DFT-PBEsol predicts that the step along [-12-10] (that of faces tilted towards (0001)) on the (10-11) surface of Co (cobalt) in P6₃/mmc (one-layer step derived from non-reconstructed vicinal (202̄3), 10.0 Å terraces capped by a narrowly spaced plane pair, second most energetically favorable edge termination at the PBEsol level, its lowest-coordination site being Co with 7 nearest neighbors, results for the Co atom having 10 neighbors inside a 2.92 Å radius) has a z − z_bulk (z along the outward normal of the vicinal surface) of 0.05 Å, a mean bond-length relaxation (d − d_bulk)/d_bulk of -0.2 %, an occupied d-band center relative to the Fermi level of -2.10 eV and a local magnetic moment of 1.68 μB.
DFT (r2SCAN) predicts that the (0001) surface of InGaZnO4 in R3m (cation-ordered R3m structure, 17.2 Å slab, relaxed in the 1×1 cell, cut between atomic planes 1.96 Å apart, with O outermost on one side and Ga and O on the other, on the side cut with Ga and O outermost, for the outermost O atom) (remark: a lower structure may be missing; may depend on the slab's thickness) has an atomic displacement along the outward surface normal from the bulk-truncated position of 0.39 Å, a lateral displacement relative to the bulk-terminated position of 0.00 Å, a Bader charge of -1.30 e, a d_min(O-Ga) of 1.953 Å and a local magnetic moment of 0.01 μB.
DFT (r2SCAN) gives the (100) surface of ZrAl3 in I4/mmm (D023 structure, 16.0 Å slab, relaxed in the 1×1 cell, cut between atomic planes 2.00 Å apart, with Zr and Al outermost on both sides, for the outermost Al atom) an atomic displacement along the outward surface normal from the bulk-truncated position of 0.15 Å, a lateral displacement relative to the bulk-terminated position of 0.00 Å, a Bader charge of -0.11 e and a closest Al–Al separation of 2.911 Å.
DFT (r2SCAN) predicts that the (10-11) surface of TaN in P-62m (ε-phase structure, 17.1 Å slab, relaxed in the 1×1 cell, cut between atomic planes 0.53 Å apart, with N outermost on both sides, for the Ta atom 0.88 Å below the outermost atom) (remark: r2SCAN probably overstates the clean faces' magnetism) has an atomic displacement along the outward surface normal from the bulk-truncated position of -0.04 Å, a lateral displacement relative to the bulk-terminated position of 0.10 Å, a Bader charge of 1.50 e and a d_min(Ta-N) of 1.989 Å.